DFT results

Yttrium-site lanthanum (LaY) in Y3Ni6Al2 (space group Im-3m) (substituted fraction x = 1/12) was studied in DFT-HSE06, where its substitution energy equals 0.58 eV.
Within HISS, a (11-20) slab of Cu2Sb3 (space group R-3c) (14.0 Å thick film) is found to have a calculated energy band gap of 0.00 eV.